DFT results

| crystal | space group | system | method | remark | ²⁹Si isotropic hyperfine coupling constant [MHz] | A_dip(²⁹Si) (A∥ = A_iso + 2A_dip) [MHz] |
|---|---|---|---|---|---|---|
| diamond cubic Si | Fd-3m | Se on Si's site next to interstitial O, charge +1, spin 1/2, about Cs symmetry, nucleus: Si with 4 Si at 2.35 to 2.36 Å, 3.7 Å from the atom with the most spin, mean of 2 alike | HSE06 | probably depends on the cell's size; the isotropic part lacks core polarization | -19.8 | -0.94 |